crystal	symmetry	system	method	remark	result
BaLaFeSnO₆	Pc	collinear AFM, moments changing sign from one (001) plane to the next	TASK	-	computed smallest direct gap 2.177 eV
Ir₂Co₇Ni	P3m1	at p = 20 GPa	DFT (r2SCAN)	-	net moment 1.4 μB/atom
LiSeAsS	Cm	+0.5% biaxial strain in the (100) plane	hybrid DFT (HSE06)	-	onset of strong absorption (10 per μm) 0.990 eV; reflectance at 589 nm 40.24 %; refractive index at 589 nm 3.427; extinction coefficient at 589 nm 1.827; refractive index at 193 nm 2.399; extinction coefficient at 193 nm 1.448
C₃H₅AuClN	P2₁/m	-	optB88-vdW	doubtful	mean electron mass 2.27 m_e